DFT results

r2SCAN on r2SCAN+rVV10 geometries run on α-quartz SiO₂(101̄0) with 7.6 vicinal OH/nm², adsorbed product of the step O-H* + InMe3 → O-InMe2* + CH4, coverage = 0.76/nm2 (remark: the product may have lower forms) finished: shift of the vacuum level by the adsorbate (relative to the adsorbate-free surface) = -0.39 eV
RPBE//rev-vdW-DF2 run on the reaction Ru(EtCp)(dmpd)* + O* → Ru(CH3C(CH2)CHC(CH2)CH2)(EtCp)* + OH* on Ru(10-15) precovered with 5.9 O per nm², 1.69 nm² cell, dmpd: 2,4-dimethylpentadienyl (remark: the layer rearranges into a higher form than its reference, and a lower one may exist; the barrier may be far too high, as the path may not begin at the reactant's lowest pose; the search may have missed a lower arrangement of the layer) finished: activation barrier from the separately adsorbed reactants = 3.00 eV
r2SCAN on HSE06 geometries run on rutile germanium oxide, chromium substituting for germanium (Cr_Ge), charge -1, spin 3/2, about D2h symmetry, nucleus: O with 2 Ge at 1.84 to 1.86 Å and 1 Cr at 1.94 Å, 1.94 Å from the atom with the most spin, mean of 4 alike (remark: in a test radical the isotropic part was over 25% off the all-electron value) finished: isotropic ¹⁷O hyperfine coupling a = 1.30 MHz, axial ¹⁷O hyperfine coupling b (A∥ = a + 2b) = -1.48 MHz
r2SCAN+rVV10 run on a parallel bilayer of CdI2-type ZnCl2 on PtS2 in AbC AbC stacking, sites lettered from the bottom, anions in capitals, strained to a common lattice (remark: not checked against measurements; rough, as the fitted sliding curve is poor) finished: interlayer shear mode of rigid layers = 17.3 cm-1
r2SCAN on r2SCAN+rVV10 geometries run on OH/H-terminated Ge(100)-(2×1) (one of each per dimer, all OH on the same side of the dimer row), Ti atom (in Cl3Ti; bonded to 3 Cl, and to O of the surface) of the adsorbed product of the step O-H* + TiCl4 → O-TiCl3* + HCl, coverage = 0.78/nm2 (remark: the product may have lower forms; less sure, as electrons probably drifted into a level that the hole pulls down) finished: Bader charge of Ti (with the core hole, counting its charge) = 1.79 e, adsorbate's gain of Bader electrons with the core hole (which overstates the charge transfer) = 0.72
HSE06 (relaxed in HSE06) + transition-state theory with r2SCAN prefactors run on H interstitial defect in amorphous InGaZnO₄, cooling rate = 270 K/ps, sample #1, 168 atoms (remark: a learned potential made the glass; the activation energy is too high, to judge by measurements) finished: log10 of the diffusivity's Arrhenius prefactor in cm²/s (charge +1, 100 to 400 °C) = -0.9
RPBE-D3//r2SCAN+rVV10 run on HCOOH on a single free h-BN sheet, adsorbed without dissociation, 0.74/nm² (remark: not checked against measurements) finished: adsorption energy (negative if bound) = -0.25 eV
PBE0-D3(BJ)/SMD//B3LYP-D4 run on aqueous-phase oxidation of the Ge-Ge bond of GeH(GeH₃)₂-GeH₃ (Ge cluster model) by H₂O₂ + NH₃, 3 additional explicit water molecules, 1 M preassociated etchant, single-step oxidation (remark: this method missed its lab check) finished: Gibbs energy of the reactant complex relative to the separated reactants (25 °C) = 18.9 kJ/mol, Gibbs energy of the transition state relative to the separated reactants (2 Ge-O bonds form, Ge-Ge breaks and O-O breaks, 25 °C) = 131.7 kJ/mol, Gibbs energy of the product complex relative to the separated reactants (25 °C) = -301.5 kJ/mol
PBEsol ΔSCF on r2SCAN+rVV10 geometries run on bare GaN(101̄0) surface, Cl atom (in AlCl2; bonded to Al, and to Ga of the surface) of reacted AlCl3 (split into AlCl2 (on Ga and N) and Cl (on Ga)), coverage = 1.01/nm2 (remark: its lab check passed, but had no case like this; other products may be lower) finished: core-level Cl 2p3/2 binding energy (from the vacuum level of the adsorbate-free surface, calibrated to one measured line) = 204.61 eV
DD-r2SCAN run on monoclinic zirconium oxide (P2₁/c), chlorine–magnesium complex (Cl_O–Mg_Zr), most stable configuration of each charge state (remark: not checked against measurements) finished: transition level above valence band (-1/-2) = 5.66 eV, pressure coefficient of the transition level's height above the valence band (-1/-2) = 21 meV/GPa, pressure coefficient of the transition level's depth below the conduction band (-1/-2) = -19 meV/GPa
optB88-vdW//rev-vdW-DF2 run on reaction Al(CH3)2Cl* → Al(CH3)2* + Cl* on Al-terminated θ-CuAl2(001) precovered with 2.2 hfac per nm², 1.83 nm² cell, hfac: hexafluoroacetylacetonate (remark: the same calculation in rev-vdW-DF2 missed its lab check on clean surfaces' barriers; the layer has a lower arrangement that the search missed; the surface itself rearranges; counts from the reactant's rearranged layer; the top may be too high, as its layer is in a higher form than the reactant's; the search may have missed a lower arrangement of the layer; any barrier to entering the layer is left out) finished: energy of the transition state relative to the gas-phase reactant = -0.57 eV
HISS run on V_O–H complex near the Al₂O₃/GaN(0001) interface, 4.8 Å inside the a-Al₂O₃ layer, measured from interface 1 with the Ga-face (0001) of GaN (remark: one site in one model; includes a wider rearrangement of the stack; the defect moves or rebonds away from this site; a lower structure may be missing; the passivant doesn't stay bonded at the defect; not checked against measurements) finished: binding energy (positive if bound) relative to a free H atom (Fermi level at the VBM of GaN) = 4.06 eV, binding energy (positive if bound) relative to a free H atom (Fermi level at mid-gap of GaN) = 2.03 eV